Compound, Symmetry, Theory, Result
Hf₃Mn₂Au, P4/mmm, r²SCAN, size of the spin moment per manganese atom with spin-orbit interaction included 3.15 Bohr magnetons
K₃GaSb₂, Ibam, r2SCAN+rVV10 shifted to the HSE06 gap, calculated absorption threshold measured from the band-gap energy 0.17 eV; direct absorption onset at α = 10 μm⁻¹ 1.56 eV; direct optical absorption coefficient α at λ = 589 nm 15 per μm; maximum theoretical PV efficiency for a 0.5-micrometer-thick absorber (direct absorption only) 28.8 %
Ca₂MnTe₃, Cmcm, r2SCAN+rVV10, formation energy from the elements -1.39 eV/atom
C14H12F2N4S2, P-1, HSE06, calculated minimum vertical gap between the valence and conduction bands 3.83 eV; calculated E_g (with SOC) 3.81 eV
K₂NdTmS₄, P2/m, r2SCAN+rVV10, CBM effective mass 0.58 mₑ
Y₄InTe₃, Cmmm, r2SCAN+rVV10, elastic tensor component C11 104 GPa; elastic tensor component C12 14.9 GPa; elastic tensor component C13 66.0 GPa; elastic tensor component C22 144 GPa; elastic tensor component C23 20.6 GPa; elastic tensor component C33 90.0 GPa
C₁₉H₁₇ClO, P2₁, r2SCAN+rVV10, valence-band separation E_v1 − E_v2 0.00 eV
HfNi₄Ga₃, P4/mmm, r²SCAN, formation energy from the elements -0.43 eV/atom
VTeS₂, P2/m, r2SCAN+rVV10, PDOS(E_F) of vanadium 3d orbitals per eV per atom of V 0.74; PDOS(E_F) of tellurium 5s orbitals per eV per atom of Te 0.023; PDOS(E_F) of tellurium 5p orbitals per eV per atom of Te 0.48; PDOS(E_F) of sulfur 3p orbitals per eV per atom of S 0.11
Ti₅WC₅, C2/m, r²SCAN, density of states at the Fermi energy including spin-orbit interaction 0.40 per eV per atom; cohesive energy per atom with spin-orbit coupling (SOC) 7.08 eV/atom
ordered Ga₀.₈₁₂₅Al₀.₁₈₇₅, P1, r²SCAN, PDOS(E_F) of gallium 4s orbitals per eV per atom of Ga 0.092; PDOS(E_F) of gallium 4p orbitals per eV per atom of Ga 0.23; PDOS(E_F) of aluminum 3p orbitals per eV per atom of Al 0.19
Ce₆TiSi₂S₁₄, P3, r²SCAN, average partial charge on cerium by Bader partitioning 1.89 e; average partial charge on titanium by Bader partitioning 1.55 e; average partial charge on silicon by Bader partitioning 2.72 e; average partial charge on sulfur by Bader partitioning -1.31 e